LDA run on tetragonal TaNiCo2 [P4/mmm] finished: average DOS within approximately ±0.2 eV of the Fermi level = 0.903 states/eV per atom, mean Fermi velocity ⟨v_F⟩ = 2.059 10⁵ m/s, spin polarization near the Fermi level = -20.69 %, largest single-site spin moment (m_max) = 0.251 μB
rVV10 run on C2Cl4N3P [Cmcm], at 2 GPa finished: cell volume per atom = 17.3 Å3/atom